{"formula": "N2H4 on AlN(0001) with 75% of top Al sites capped by NH2 and 25% by NH3", "case": "molecular adsorption, coverage 1.00 nm⁻²", "xc": "r²SCAN+rVV10", "remark": "the slab has an unscreened polarization field", "E_def(surface) [eV]": 0.06, "distortion energy of the adsorbate, E_dist,ads [eV]": 0.00, "interaction energy of the deformed adsorbate and surface [eV]": -0.45, "dispersion component of the adsorption energy from the nonlocal correlation functional [eV]": -0.14, "change in zero-point energy upon adsorption [eV]": 0.04, "highest adsorbate harmonic frequency [1/cm]": 3539}
{"formula": "methyl-terminated amorphous SiO2 with residual OH (2.8 Si-CH3 and 1.4 OH per nm²), a model of SiOCH", "case": "reaction O-H* + TiBr4 → O-TiBr3* + HBr, 1.45 nm² periodic slab, gas held at 10 Pa", "xc": "transition-state theory on r²SCAN+rVV10", "remark": "not checked against measurements; one patch of a glass that a learned potential made; the slab may have a lower form", "Ea for desorption of the gaseous product (Arrhenius, 250 °C) [eV]": 0.22, "log10 of the prefactor of desorption of the gaseous product in s⁻¹ at 250 °C": 13.9, "250 °C desorption rate constant of the gaseous product, as log10(k/s⁻¹)": 11.8}
{"formula": "Se on W's site in free-standing monolayer WSSe (Janus 2H)", "xc": "dielectric-dependent range-separated hybrid r²SCAN", "q at EF = E_VBM + Eg/2 [e]": 0.00, "q_max (stable charge states) [e]": 1, "lowest thermodynamically stable charge state [e]": -1}
{"formula": "indium zinc oxide (amorphous, 1 In per 3 Zn)", "case": "H atom (neighbours Zn at 1.74 Å (which has 4 O), Zn at 1.76 Å (4 O); nearest O at 2.41 and 2.43 Å) with the most spin in its sphere at interstitial H (charge 0; as H on metal; nearest metals Zn at 1.7 Å, Zn at 1.8 Å, Zn at 2.5 Å, Zn at 2.8 Å and Zn at 2.8 Å)", "xc": "HSE06 on r²SCAN geometries", "remark": "a learned potential made the glass; the structure isn't a minimum in HSE06; this form is never the stable one in HSE06", "s-projected atomic spin population (PAW sphere) [electrons]": 0.223}